{"compound": "Cu2O", "space_group": "Pn-3m", "system": "C on O's site", "method": "r2SCAN", "minimum C–Cu interatomic distance in charge state -2 [Å]": 1.82, "magnitude of the C displacement from its lattice site for defect charge -2 [Å]": 0.02}